Formula & System & Method & Remark & ¹⁷O quadrupole coupling constant (C_Q) [MHz] \\
\hline
InGaZnO$_4$ with an amorphous structure & O atom (bonded to 2 Ga and 1 Zn; 2.94 Å from the defect) at an O vacancy (charge +2; the missing O was bonded to 2 Ga and 1 Zn; nearest metals Zn at 1.9 Å, Ga at 2.1 Å, Ga at 2.7 Å, In at 3.6 Å and Ga at 3.8 Å) & LAK on r2SCAN geometries & such values missed their lab check; a learned potential made the glass; includes a lasting rearrangement of the glass & 4.51 \\